Calculated properties

LDA gives zincblende boron nitride (compare: structure) a calculated Kohn–Sham gap in the local-density approximation (LDA) of 4.39 eV. Experiment gives it a band gap of 6.0 eV (cubic).

r2SCAN gives Mn2PdZn3 [#123] a D_calc of 8.08 g cm⁻³, an energy relative to the most stable decomposition products of 14 meV per atom, a cohesive energy per atom of 2.76 eV atom⁻¹ and a Fermi-level density of states of 0.39 per eV per atom.

PBEsol gives Be2B6O11 [#2] a net spin moment of 0.00 Bohr magnetons per atom.

r2SCAN predicts that Ti7Mn8Al [#221] has a formation energy of -0.16 eV atom⁻¹.